{"formula": "amorphous GaZnO_x (Ga/Zn = 1/5)", "case": "hydroxyl's H at an O vacancy holding two H (charge +2)", "xc": "r2SCAN meta-GGA", "remark": "such values missed their lab check, which had only other elements; a learned potential made the glass; some sites include a lasting rearrangement of the glass", "size of the quadrupole coupling C_Q of ²H (mean over 7 sites) [MHz]": 0.276, "size of the quadrupole coupling C_Q of ²H (lowest of 7 sites) [MHz]": 0.201, "size of the quadrupole coupling C_Q of ²H (highest of 7 sites) [MHz]": 0.305, "scatter (1σ) of the size of the quadrupole coupling C_Q of ²H (over 7 sites) [MHz]": 0.036}
{"formula": "amorphous In-Ga-Zn-O (In:Ga:Zn = 1:1:2)", "case": "H on metal at an O vacancy holding one H (charge +1)", "xc": "HSE06 on r2SCAN geometries", "remark": "such values missed their lab check, which had only other elements; a learned potential made the glass; some sites include a lasting rearrangement of the glass", "size of the quadrupole coupling C_Q of ²H (mean over 24 sites) [MHz]": 0.057, "size of the quadrupole coupling C_Q of ²H (lowest of 24 sites) [MHz]": 0.034, "size of the quadrupole coupling C_Q of ²H (highest of 24 sites) [MHz]": 0.085, "scatter (1σ) of the size of the quadrupole coupling C_Q of ²H (over 24 sites) [MHz]": 0.014, "size of the quadrupole coupling C_Q of ²H (mean over the 5 sites where it's bonded to 1 Ga and 1 Zn) [MHz]": 0.069, "size of the quadrupole coupling C_Q of ²H (mean over the 6 sites where it's bonded to 1 In and 1 Zn) [MHz]": 0.045}
{"formula": "amorphous InGaZnO4 of low density (4.75 g/cm³)", "case": "hydroxyl's H at interstitial H (charge -1; with two electrons trapped on metals)", "xc": "LAK on r2SCAN geometries", "remark": "such values missed their lab check, which had only other elements; a learned potential made the glass; some sites may ionize in a larger cell; some sites aren't minima in HSE06; some sites include a lasting rearrangement of the glass; most sites are probably less stable than at charge +1", "size of the quadrupole coupling C_Q of ²H (mean over the 7 sites where its O is bonded to 1 In and 1 Zn) [MHz]": 0.260, "size of the quadrupole coupling C_Q of ²H (mean over the 4 sites where its O is bonded to 1 In and 2 Zn) [MHz]": 0.293}